First-principles data

Q: What does r²SCAN+rVV10 give for tetragonal Ru3Ta2Ti (P4/mmm)?
A: The near-Fermi-level density of states (DOS, window half-width ≈ 0.2 eV) is 0.875 states/eV per atom.